Computed values

With r2SCAN+rVV10, we obtain for Al,H-codoped polar orthorhombic ZrO2 (Pca2₁) with Al on 6.25% of cation sites and H on 3.12% of anion sites (zero pressure, one Zr30Al2O62H2 SQS) a volume per cation site of 33.43 Å³ and a mean polar displacement of the anions from their fluorite sites of 0.257 Å.
With r2SCAN meta-GGA, we obtain for the (101) surface of TiO2 [I41/amd] (anatase structure, 17.6 Å slab, relaxed in the 1×1 cell, cut between atomic planes 1.18 Å apart, with O outermost on both sides, for the outermost O atom) (remark: may depend on the slab's thickness) an outward displacement from the bulk site of -0.02 Å, a lateral displacement from the bulk site of 0.23 Å, a Bader charge of -1.04 e and a shortest O-Ti distance of 1.817 Å.
With DD-PBE0 on HSE06 geometries, we obtain for the zinc-fluorine pair (Zn(In)–F(O)) in cubic In2O3 (charge +1, spin 1/2, on the In site with 6 O at a mean 2.19 Å, about C1 symmetry, nucleus: In with 6 O at 2.12 to 2.26 Å, 3.86 Å from the atom with the most spin) (remark: the isotropic part lacks core polarization) an isotropic ¹¹⁵In hyperfine coupling a of -62.1 MHz and an axial ¹¹⁵In hyperfine coupling b (A∥ = a + 2b) of -0.78 MHz.
Calculations on an O atom (bonded to 3 Ga; 3.76 Å from the defect) at interstitial H (charge -1; as H on metal; nearest metals Ga at 1.5 Å, In at 2.5 Å, Ga at 2.8 Å, Ga at 2.9 Å and Ga at 3.2 Å) in amorphous oxide of In and Ga in the atomic ratio 1:5 with HSE06 on r2SCAN geometries (remark: such values missed their lab check; a learned potential made the glass; usually not the lowest form at this charge) yield a quadrupole coupling C_Q of ¹⁷O of 3.58 MHz.
With r2SCAN+rVV10, we obtain for the reaction Si-C + HCl → Si-Cl + H-C of one molecule with one Si-C bond in amorphous SiOCN with 11% H (modelled as Si40O40N18C10H14) (at one 2.02 Å bond picked as typical, with the attacked Si bonded to 2 O and 2 C, and the leaving C to 4 Si at angles of 100°, 110° and 122° to the bond) (remark: the glass is a bond-switching model; the highest of 2 saddles) a calculated gap of the cell at Γ (at the transition state) of 3.15 eV.
With PBEsol ΔSCF on r2SCAN+rVV10 geometries, we obtain for a surface N atom (bonded to 4 Ta, and to Al of the adsorbate; 0.2 Å above the adsorbate-free surface's top heavy atom) beside intact adsorbed AlEt3 on bare cubic TaN(100), distorted (coverage 0.65 per nm²) (remark: its lab check passed, but had no case like this; the thin slab distorts; the surface is metastable, as it has a lower form; the slab is probably too thin, so it may be 0.4 eV off) a core-level N 1s binding energy (from the Fermi level, calibrated to one measured line) of 397.96 eV and a core-level N 1s binding-energy shift (relative to the substrate's own line) of -0.68 eV.
Calculations on gas-phase CH3CH2I activation by Ir(CH2CHCH2)(CO)2 through oxidative addition to yield Ir(CH2CHCH2)(C2H5)I(CO)2 with transition-state theory with Eckart tunneling on r2SCAN-D4//ωB97X-D3(BJ) (remark: the same calculation in ωB97M-V missed its lab check on rates; may be far slower at low pressure; backside and radical paths weren't searched) yield a log10 of the rate constant in cm³ molecule⁻¹ s⁻¹ (100 °C, high-pressure limit) of -32.9, a log10 of the rate constant in cm³ molecule⁻¹ s⁻¹ (200 °C, high-pressure limit) of -29.2, a log10 of the rate constant in cm³ molecule⁻¹ s⁻¹ (300 °C, high-pressure limit) of -26.7 and a log10 of the rate constant in cm³ molecule⁻¹ s⁻¹ (400 °C, high-pressure limit) of -25.0.
With PBEsol on rescaled r2SCAN geometries, we obtain for the Cu_Mo-H_i pair in cubic Mo [Im-3m, no. 229] (supercell size: 108 sites) (remark: not checked against measurements) a binding energy (of the most stable configuration found, positive if they attract) of 0.415 eV.
Calculations on a C atom (bonded to H, N and C, and to C of the surface) of intact adsorbed pyridine on bare diamond(100), with symmetric dimers (2×1) (coverage 0.99 per nm²) with r2SCAN+rVV10 yield a bond length C-H of 1.09 Å, a bond length C-N of 1.45 Å, a bond length C-C of 1.57 Å, a bond length C-C (to the surface) of 1.55 Å and a height above the adsorbate-free surface's top heavy atom of 1.5 Å.
Calculations on Ce on Nb's site in B-Nb2O5 [C2/c] with r2SCAN with HSE06 band edges (remark: not checked against measurements) yield a zero phonon line (electron capture at charge 0) of 3.10 eV, a relaxation energy (electron capture at charge 0) of 1.07 eV, a mean phonon energy (electron capture at charge 0) of 55 meV, a lower bound on the Huang Rhys factor (electron capture at charge 0) of 19.4, a classical barrier to nonradiative capture (electron capture at charge 0) of 0.97 eV and an emission width at 300 K (electron capture at charge 0) of 0.64 eV.
Calculations on the reaction Si-H* + VO(OiPr)3 → Si-VO(OiPr)2* + iPrOH (ligand exchange on a hydrogen-ended surface) on Si(100)-2×1 with both atoms of every dimer capped by a single H (1.18 nm² supercell) with r2SCAN+rVV10 (remark: crowded by its periodic images) yield a H-O distance at the transition state (a bond that the reaction forms) of 1.08 Å, a V-Si distance at the transition state (a bond that the reaction forms) of 3.31 Å, a Si-H distance at the transition state (a bond that the reaction breaks) of 2.01 Å, a V-O distance at the transition state (a bond that the reaction breaks) of 1.95 Å and a lower bound on the transition state's imaginary frequency of 294 cm-1.
Calculations on N on C's site next to Si on C's site in 4H-SiC [P63mc] (4H polytype, charge 0, spin 1/2, on the hexagonal site of C and the quasi-cubic site of C, about Cs symmetry, nucleus: Si with 2 C at 1.87 Å, 1 N at 1.91 Å and 1 Si at 2.17 Å, with the most spin) with PBEsol on HSE06 geometries (remark: this charge is never the stable one) yield a net spin on the atom (in its Voronoi cell) of 0.135 electrons.
With harmonic transition-state theory on RPBE//rev-vdW-DF2, we obtain for the reaction Ni(CH3N(CH3)CH2C(CH3)O)(dmap)* → Ni(dmap)* + CH3N(CH3)CH2C(CH3)O* on Al-terminated NiAl(100) (dmap: 1-dimethylamino-2-propoxide) (remark: an earlier saddle may be higher) a log10 of the backward rate constant in s⁻¹ (300 °C, per site at unit coverages) of -4.2.
With r2SCAN+rVV10, we obtain for a C atom (bonded to H and 2 C; one of 3 alike) of intact adsorbed pyridine on amorphous Ta2O5 with 4.7 OH per nm² (coverage 0.79 per nm²) (remark: one small patch, and a learned potential made the glass; the surface is metastable, as it has a lower form) a bond length C-H of 1.08 Å, a bond length C-C of 1.39 Å and a height above the adsorbate-free surface's top heavy atom of -0.3 Å.
With PBEsol on HSE06 geometries, we obtain for a tantalum atom occupying a hafnium lattice site (Ta(Hf)) in HfZrO4 [Pc, no. 7] (polar orthorhombic phase, Hf and Zr in alternate (001) planes, charge 0, spin 1/2, about C1 symmetry, nucleus: O with 1 Ta at 2.04 Å, 1 Zr at 2.14 Å and 1 Hf at 2.15 Å, 2.04 Å from the atom with the most spin) an isotropic ¹⁷O hyperfine coupling a of 4.24 MHz, an axial ¹⁷O hyperfine coupling b (A∥ = a + 2b) of -2.80 MHz, a quadrupole coupling eQVzz/h of ¹⁷O of 2.26 MHz and a net spin on the atom (in its Voronoi cell) of 0.037 electrons.
With PBEsol ΔSCF on r2SCAN+rVV10 geometries, we obtain for a surface Al atom (bonded to 5 O, and to F of the adsorbate; 0.9 Å below the adsorbate-free surface's top heavy atom) beside intact adsorbed WF6 on bare amorphous Al2O3 (coverage 0.90 per nm²) (remark: its lab check passed, but had no case like this; one small patch, and a learned potential made the glass; partly dissociated, with a bond stretched by over 18%; at best metastable, as a reacted form is lower) a core-level Al 2p3/2 binding-energy shift (relative to the substrate's own line) of 0.30 eV.
With r2SCAN+rVV10//rev-vdW-DF2, we obtain for the formation of Hhfac* and HCOO* from hfac* and HCOOH* on Rh(100) (Hhfac: hexafluoroacetylacetone (enol), hfac: hexafluoroacetylacetonate) (remark: the same calculation in rev-vdW-DF2 missed its lab check; a lower minimum lies just before the saddle; the top lies below the separated reactants or products) an activation barrier from the separately adsorbed reactants of -0.20 eV.
With B3LYP-D4/C-PCM with no outer waters, we obtain for aqueous [WO3(C3H4O3)]²⁻ (distorted trigonal bipyramidal, singlet, ligand bound by 1 alcohol O and 1 carboxyl O; ligand, in any protonation state: L-lactate) a zero-point energy of 212.4 kJ/mol and a coordination number of W of 5.
Calculations on the hydrogen-silicon pair (H(i)–Si(Ga)) in zinc-blende GaP (charge +1, spin 1/2, about C3v symmetry, nucleus: Si with 1 H at 1.63 Å and 3 P at 2.24 Å, part of the defect, 3.25 Å from the atom with the most spin) with DD-PBE0 on HSE06 geometries (remark: this charge is never the stable one; the isotropic part lacks core polarization) yield an isotropic ²⁹Si hyperfine coupling a of -278 MHz and an axial ²⁹Si hyperfine coupling b (A∥ = a + 2b) of -40.5 MHz.
With r2SCAN on HSE06 geometries, we obtain for Ba on Hf's site next to Ta on Hf's site in monoclinic HfO2 [P21/c] (charge 0, spin 1/2, about C1 symmetry, nucleus: Hf with 7 O at 2.03 to 2.23 Å, 2.16 Å from the atom with the most spin) (remark: this charge is never the stable one; the isotropic part lacks core polarization) an isotropic ¹⁷⁷Hf hyperfine coupling a of -9.87 MHz and an axial ¹⁷⁷Hf hyperfine coupling b (A∥ = a + 2b) of -0.55 MHz.
With rev-vdW-DF2, we obtain for an ordered monolayer of the phosphonic acid C4H11O3P (R-PO(OH)2 → RPO3H* + H*, R = butyl, H* on a surface anion) on adsorbate-free rutile-type SnO2(110) (remark: not checked against measurements; sensitive to the slab's thickness; a small difference, which magnifies errors; at one density or more, not every molecule is bonded to the surface; at one density or more, protons moved, so the layer isn't quite the equation's product; at one density or more, a proton has passed between the heads, so the equation gives their average form) a reaction energy per added molecule (on going from 3.11 to 4.66 per nm², negative if favourable) of -1.4 eV.
With r2SCAN meta-GGA, we obtain for an O atom (bonded to 2 In and 2 Zn; 2.49 Å from the defect) at an O vacancy with one H 4.1 Å away (charge -1; as H on metal; the missing O was bonded to 2 In and 2 Zn; the metals nearest to the vacant site are Zn at 1.6 Å, In at 1.8 Å, In at 2.5 Å, In at 3.1 Å and Zn at 3.3 Å) in amorphous oxide of In and Zn in the atomic ratio 1:1 (remark: not checked against measurements; a learned potential made the glass; metals trap two of the electrons, and in HSE06 such forms are almost never as stable as charge +1; without the cell's charged background, about 0.2 eV higher per unit of positive charge; with the core hole its sign may differ) an initial-state O 1s binding-energy shift (relative to its element's mean in the defect-free film) of 0.12 eV and an initial-state O 1s binding-energy shift (relative to the same atom without the defect) of 0.14 eV.
Calculations on a 6-atom tin cluster supported on monolayer HfS2 in the 1T phase (putative global minimum, unreacted with the surface) with rev-vdW-DF2 (remark: the same calculation in r2SCAN+rVV10 missed its lab check) yield a binding energy per atom against isolated adatoms (positive if bound) of 0.45 eV, an energy to detach one atom as an isolated adatom of 0.96 eV, an energy to split into adsorbed clusters of 4 and 2 atoms of 1.32 eV and an energy to split into adsorbed clusters of 3 and 3 atoms of 1.82 eV.
Calculations on an O atom (bonded to 3 Ga at 1.87 to 2.04 Å) in amorphous oxide of Ga and Zn in the atomic ratio 5:1 (non-defective cell, melt-quench realization 5) with r2SCAN meta-GGA (remark: such values missed their lab check; a learned potential made the glass) yield a quadrupole coupling C_Q of ¹⁷O of 4.73 MHz and a field-gradient asymmetry η of 0.44.